| Crystal | Symmetry | Case | Method | Remark | Result |
|---|---|---|---|---|---|
| single Cu adatom on a pseudomorphic two-layer Zn film on Cu(100) | - | - | DFT-PBEsol | not checked against measurements; the adatom is metastable, as it's lower once it enters or rearranges the surface; it may sink or react before it hops; the adatom is partly embedded, or the surface buckles under it; the added element's arrangement is assumed | barrier for exchange with a surface atom 0.255 eV |
| clean TiN(100) surface | - | Al atom (in CH3Al; bonded to C, and to N of the surface) of the adsorbed product of the step AlMe2* → AlMe* + Me* (earlier: AlMe3 monomer dissociates at its bond to Me), θ = 0.86 nm⁻² | r²SCAN+rVV10 | the program warned about the relaxation's electronic state; the product may have lower forms | bond length Al-C 2.03 Å; bond length Al-N (to the surface) 1.93 Å; height above the adsorbate-free surface's top heavy atom 1.9 Å |
| (CH3)3CNH2* on p-cymene-precovered Ru(0001) (0.6 cymene/nm²) | - | 1.59 nm² cell, cymene: p-cymene | rev-vdW-DF2 | this method missed its lab check on clean surfaces | adsorption energy (negative if bound) -1.27 eV |
| amorphous In-Ga-Zn-O (In:Ga:Zn = 10:1:1) | - | In atom (bonded to 5 O; 2.79 Å from the defect) at an O vacancy with one H 2.7 Å away (charge -1; as H on metal; the missing O was bonded to 3 In; the metals nearest to the vacant site are Ga at 1.6 Å, In at 2.1 Å, In at 2.1 Å, In at 2.2 Å and In at 3.9 Å) | DFT-r2SCAN | such values missed their lab check, which had only other elements; a learned potential made the glass; it may ionize in a larger cell; metals trap two of the electrons, and in HSE06 such forms are almost never as stable as charge +1 | quadrupole coupling C_Q of ¹¹⁵In -173 MHz; field-gradient asymmetry η 0.12 |
| 4H-polytype SiC(0001) with every topmost Si atom bearing one OH | - | ordered monolayer of the aminosilane C15H35NSi (O-H* + R-SiMe2(NMe2) → O-SiMe2R* + HNMe2, R = undecyl) | r²SCAN+rVV10 on rev-vdW-DF2 geometries | this kind of calculation missed its lab check; on the hexagonally stacked one of this polytype's two terraces; at one density or more, the reference surface relaxed to a lower form | packing density with the lowest energy per molecule (out of 2.04, 2.44 and 3.05) 2.04 molecules/nm² |
| Al at the coincidence interface of Cu(111) with two sheets of 2H-MoS2 | - | Γ = 1/1.04 atoms/nm², 19:12 interface supercell, twisted by 6.6°, MoS2 lattice strained -0.2% and -0.2% | r²SCAN+rVV10 | not checked against measurements; an idealized interface, with no sites tried inside the MoS2; includes a transfer of charge that parted faces wouldn't have | free-surface segregation energy from a substitutional site in bulk Cu (negative if bound) (solute on the MoS2 fracture surface) 2.83 eV |
| Ga7AlAs8 | #216 | Au replacing Ga, ordered-alloy cell, site 4a, As coordination number 4, mean interatomic distance to these As atoms 2.46 Å | r²SCAN with HSE06 band edges | such peaks were too low in GaN | emission peak if radiative (hole capture at charge -2) 0.85 eV |
| MoC | P-6m2 | dissolved Mn, rich limits set by the pure elements or spontaneous vacancies, ignoring other compounds | optB86b-vdW on r²SCAN geometries | the same calculation in r2SCAN missed its lab check | equilibrium activation energy of diffusion by Mo vacancies, from its most stable site (Mo-rich) 9.16 eV; equilibrium activation energy of diffusion by C vacancies, from its most stable site (Mo-rich) 6.77 eV; equilibrium activation energy of diffusion by Mo vacancies, from its most stable site (C-rich) 8.71 eV; equilibrium activation energy of diffusion by C vacancies, from its most stable site (C-rich) 8.12 eV |
| Mo_6 on clean α-MoO3(010) | - | putative global minimum, unreacted with the surface | rev-vdW-DF2 | the same calculation in r2SCAN+rVV10 missed its lab check; an atom lies within the surface; includes a change of depth between the clusters; a larger cell may hold a lower, longer shape | energy to split into adsorbed clusters of 4 and 2 atoms -1.28 eV |
| amorphous In3GaZn2O8 capped with amorphous Al2O3 | - | In atom (bonded to 4 O at 1.99 to 2.23 Å; 2.6 Å from the defect's centre; 7.2 Å into the amorphous In3GaZn2O8 from the other interface) at an O vacancy (charge +2; 5.2 Å into the amorphous In3GaZn2O8 from the interface) in a stack | PBEsol ΔSCF on HSE06 geometries | atoms' shifts narrowly missed their lab check; one small model of the interface; includes a wider rearrangement of the stack | core-level In 3d binding-energy shift (relative to the mean line inside the amorphous In3GaZn2O8 without the defect) 0.78 eV; initial-state part of the In 3d shift (relative to the mean line inside the amorphous In3GaZn2O8 without the defect) 0.86 eV; final-state (screening) part of the In 3d shift (relative to the mean line inside the amorphous In3GaZn2O8 without the defect) -0.08 eV |
| SiI3CH3* → CH3* + SiI3* on the Si-terminated ZrSi2(021) surface (c < a < b) | - | - | r²SCAN+rVV10//rev-vdW-DF2 | the same calculation in rev-vdW-DF2 missed its lab check; the path may rise further; only an estimate, as no saddle converged; further bonds break past the saddle | activation barrier from the adsorbed reactant 0.24 eV; energy of the transition state relative to the gas-phase reactant -0.50 eV |
| dimerized Si0.5Ge0.5(100) (2×1) precovered with one H per dimer atom and loaded with an additional 3.3 HCl per nm² | - | recoil ejection of H from the surface, H coordinated to 1 Ge of the surface, topmost atom 2.10 Å higher, H kicked straight out along the normal, lateral cell area 1.22 nm², 0 K | r²SCAN molecular dynamics | not checked against measurements; from the kinematics of one elastic head-on hit from behind, so not a sputtering threshold | minimum He ion energy to give the threshold recoil 5.06 eV; minimum Ne ion energy to give the threshold recoil 17.9 eV; minimum Ar ion energy to give the threshold recoil 33.8 eV; minimum Kr ion energy to give the threshold recoil 69.2 eV; minimum Xe ion energy to give the threshold recoil 107 eV; minimum electron energy to give the threshold recoil 1.49 keV |
| HZO | #7 | complex of F replacing O and Al replacing Zr, polar orthorhombic phase, Hf and Zr in alternate (001) planes, charge +1, spin 1/2, on the O site with 2 Hf and 1 Zr at a mean 2.11 Å, about C1 symmetry, nucleus: Zr with 7 O at 2.08 to 2.26 Å, 3.6 Å from the atom with the most spin | r²SCAN on HSE06 geometries | a lower, rearranged state exists | quadrupole coupling eQVzz/h of ⁹¹Zr -15.7 MHz; net spin on the atom (in its Voronoi cell) -0.002 electrons |
| aqueous-phase hydrolysis of the Mo-O linkage by water in the MoO2(OH)-OMoO2OH cluster representing MoO3 | - | neat H₂O, hydrolytic route, 3 added explicit H₂O | ωB97M-V/SMD//B3LYP-D4 | this method missed its lab check; includes the metal's uptake of water; the metal may hold too few waters; forms with a further bridge, which can be much lower, were left out | electronic energy of the reactant complex relative to the separated reactants -77.9 kJ/mol; electronic energy of the product complex relative to the separated reactants -58.4 kJ/mol |
| diamond (carbon) | - | complex of substitutional Ge and substitutional Be, charge 0, atom: Be with 6 C at 1.62 to 1.97 Å and 1 Ge at 1.98 Å, part of the defect | HSE06 ΔSCF on r²SCAN geometries | such values missed their lab check, which had only other elements; one k-point can split like atoms by about 0.3 eV | core-level Be 1s binding-energy shift (relative to Be on C's site at charge -2) 6.46 eV |
| splitting of the silicon model compound SiH(SiH3)2-SiH3 at the Si-Si bond by the HF2⁻ anion in water | - | 4 added explicit waters, c(etchant) = 1 mol/L, along the associative path | r²SCAN-D4/SMD//B3LYP-D4 | this method missed its lab check; the change with temperature is unreliable | log10 of the Eyring rate per bond in s⁻¹ (80 °C, 1 mol/L of etchant) -5.9 |
| bulk GaP (F-43m) in which Sn substitutes for 6.25% of the Ga (N_Sn = 1.5×10²¹ cm⁻³) | - | ordered neutral dopants, r2SCAN lattice parameters of the pristine host, site symmetry -43m | DFT-r2SCAN | not checked against measurements | mean nearest-neighbor distance of Sn 2.508 Å; displacement of Sn from the lattice site 0.00 Å; mean nearest-neighbor distance of the replaced atom in the undoped host 2.361 Å |
| aqueous TaO(OH)2-OTaO(OH)2 + H2O2 reaction (Ta–O cleaved, etchant O–O bond preserved, Ta2O5 cluster model) | - | 3 extra explicit H2O, [etchant] = 1 M, incoming ligand coordinates to the metal first | PBE0-D3(BJ)/SMD//B3LYP-D4 | this method missed its lab check; the metal has fewer neighbors than in many solids, so may react far more easily than its film; the metal may hold too few waters; ωB97M-V's barriers on metals are below measured ones; forms with a further bridge, which can be much lower, were left out | Gibbs energy barrier at 25 °C (largest rise from the reactants or any minimum reached first, even off the path) 69.3 kJ/mol; log10 of the Eyring rate per bond in s⁻¹ (25 °C, 1 mol/L of etchant) 0.6 |
| product complex of the gas-phase protolysis Rh(CH2CHCHCH2)Cp + HI → Rh(CH2CHCHCH2)I + CpH | - | spin-zero state | ωB97X-D3(BJ) | - | entropy at 298 K and 1 bar relative to the separated reactants -159.3 J/(mol K); total Hirshfeld charge on the first reactant's atoms 0.29 e |
| amorphous In-Ga-Zn-O (In:Ga:Zn = 5:1:6) | - | O atom (bonded to 3 In and 2 Zn; to 3 In and 1 Zn without the defect; 2.42 Å from the defect) at an O vacancy with one H 2.7 Å away (charge -1; as H on metal; the missing O was bonded to 1 In and 3 Zn; the metals nearest to the vacant site are Zn at 1.6 Å, Zn at 1.8 Å, In at 2.0 Å, Zn at 2.2 Å and Zn at 3.1 Å) | DFT-r2SCAN | such values missed their lab check; a learned potential made the glass; it may ionize in a larger cell; metals trap two of the electrons, and in HSE06 such forms are almost never as stable as charge +1 | quadrupole coupling C_Q of ¹⁷O -1.66 MHz; field-gradient asymmetry η 0.68 |
| initially bare Si(100), with buckled dimers (p(2×2)), after adsorbing 13.5 I per nm² | - | removal of one surface atom as SiI3(g), 1.18 nm² cell | RPBE//r²SCAN+rVV10 | not checked against measurements; a rebuilt layer, which a real surface needn't reach; an upper bound | removal energy (at the easiest site found, with any ligands taken from the surface) -0.71 eV |
| α-alumina | #167 | complex of Si replacing Al and C replacing O, charge +2, spin 1/2, about C1 symmetry, nucleus: O with 1 Si at 1.78 Å and 3 Al at 1.86 to 2.13 Å, 2.63 Å from the atom with the most spin | DFT-HSE06 | - | isotropic ¹⁷O hyperfine coupling a -10.3 MHz; axial ¹⁷O hyperfine coupling b (A∥ = a + 2b) -4.48 MHz; net spin on the atom (in its Voronoi cell) 0.025 electrons; net s spin on the atom (in its PAW sphere) 0.001 electrons; net p spin on the atom (in its PAW sphere) 0.020 electrons |
| amorphous In-Ga-Zn oxide (In:Ga:Zn = 2:1:3) | - | O atom (bonded to 4 Zn; 3.69 Å from the defect) at interstitial H (charge +1; as a hydroxyl; nearest metals Zn at 2.3 Å, Zn at 2.5 Å, Zn at 2.5 Å, Zn at 2.6 Å and Ga at 2.8 Å) | HSE06 on r²SCAN geometries | such values missed their lab check; a learned potential made the glass | quadrupole coupling C_Q of ¹⁷O -1.56 MHz |
| SiH2Cl2* → SiH2Cl* + Cl* step on a NiSi(111) slab with Ni/Si termination and 1.9 Me-amd per nm² already adsorbed | - | 1.54 nm² cell, Me-amd: N,N'-dimethylacetamidinate | optB88-vdW//rev-vdW-DF2 | the same calculation in rev-vdW-DF2 missed its lab check on clean surfaces' barriers; the search may have missed a lower arrangement of the layer; getting through the layer probably has a higher barrier; an earlier saddle may be higher; the top lies below the separated reactants or products | energy of the transition state relative to the gas-phase reactant -0.74 eV |
| ZnSnO3 (amorphous) | - | reaction Zn-O + H2O → Zn-OH + H-O of one molecule with one Zn-O bond, at one 1.98 Å bond picked for a low product, with the attacked Zn bonded to 5 O, and the leaving O to 2 Zn and 2 Sn at angles of 94°, 102° and 108° to the bond | transition-state theory on r²SCAN+rVV10 | not checked against measurements; a learned potential made the glass; other bonds change too; the search is unsure in glasses with a metal; includes the molecule's move from another atom, where it may react more easily; the attacked bond doesn't fully break; no tunnelling or back reaction | log10 of the rate constant in s⁻¹ (once the molecule is beside the bond, 400 °C) 2.1; log10 of the rate constant in s⁻¹ (once the molecule is beside the bond, 900 °C) 6.9 |
| LaCl3(10-10) | - | reaction La* + 3 Cl* + 3 iPrOH(g) → La vacancy + La(OiPr)3(g) + 3 HCl(g) at a top La atom (originally bonded to 8 Cl), in-plane supercell area: 1.96 nm2 | rev-vdW-DF2//r²SCAN+rVV10 | r2SCAN+rVV10 missed its lab check on which materials etch | overall reaction energy per atom removed 5.99 eV |
| cubic scandium oxide | #206 | Zr replacing Sc, 6-fold O-coordinated Sc site, mean distance 2.12 Å, total magnetic moment 0 μB for q = +1 and 1 μB for q = 0 | DFT-HSE06 | one charge is never the lowest (negative U) | transition level above valence band (+1/0) 5.24 eV; transition level below conduction band (+1/0) 0.47 eV |
| HfSiO4 (amorphous) | - | reaction Hf-O + H2S → Hf-SH + H-O of one molecule with one Hf-O bond, in the pre-reaction complex at one representative 2.06 Å Hf–O bond, attacked Hf coordinated by 6 O, leaving O by 3 Hf at 111° and 115° to that bond | r²SCAN+rVV10 | a learned potential made the glass; other bonds change too | Bader charge of the attacked Hf 2.66 e; Bader charge of the leaving O -1.27 e; Bader charge of the molecule's S -0.10 e; Bader charge of the transferred H 0.13 e |
| the reaction Al(Me-amd)I* → AlI* + Me-amd* on Al-terminated Ni2Al3(10-11) | - | Me-amd: N,N'-dimethylacetamidinate | r²SCAN+rVV10//rev-vdW-DF2 | this method puts whole depositions too far uphill | reaction energy (each species adsorbed separately) 0.05 eV |
| amorphous indium-gallium oxide (1:2 In:Ga) | - | O atom (bonded to 1 In and 2 Ga at 1.85 to 2.16 Å), defect-free quenched configuration #5 | LAK on r²SCAN geometries | such values missed their lab check; a learned potential made the glass | quadrupole coupling C_Q of ¹⁷O 5.16 MHz |
| Si4O5N2 on Si(001) | - | Si atom (bonded to 3 O at 1.59 to 1.84 Å and 1 N at 1.67 Å; 2.8 Å from the defect's centre; 2.2 Å into the amorphous Si4O5N2 from the interface) at an O vacancy (charge +1; spin moment 1 μB; 4.7 Å into the amorphous Si4O5N2 from the interface) in a stack | PBEsol ΔSCF on HSE06 geometries | atoms' shifts narrowly missed their lab check; one small model of the interface; the mean of any spin-split line; atoms move off their sites; a bond of the stack has broken; the frozen core made Si's shifts 12% too large in test molecules; includes this model's interface dipole | core-level Si 2p binding-energy shift (relative to the mean line inside the Si without the defect) 4.11 eV |
| niobium carbide | #225 | interstitial N diffusion | r²SCAN+rVV10 on rescaled r²SCAN geometries | not checked against measurements; the barrier differs much at the rougher settings that chose the path | migration barrier for diffusion in three dimensions (without zero-point energy) 1.03 eV; migration barrier for diffusion in three dimensions (with zero-point energy from r2SCAN) 0.98 eV |